First-principles data

Compound & Symmetry & Theory & Total magnetic moment per atom [μB per atom] \\
\hline
SrTi6Rh4 & P4/nmm, tetragonal & DFT-r2SCAN & 0.00 \\
RaBe2O3 & R3 & r²SCAN+rVV10 & 0.00 \\
Th3Ga4 & Immm, orthorhombic & DFT-PBE & 0.00 \\
K3Ir4Sn4 & I-43m, cubic & r²SCAN+rVV10 & 0.00 \\
BaZrGe3O9 & P-6c2, hexagonal & DFT-r2SCAN & 0.00 \\
GaThTe & P4/nmm, tetragonal & r²SCAN+rVV10 & 0.00 \\
LaFe2Si2 & I4/mmm, tetragonal & DFT-r2SCAN & 0.00 \\
ZrTi2Al & Cmcm, orthorhombic & DFT-r2SCAN & 0.00 \\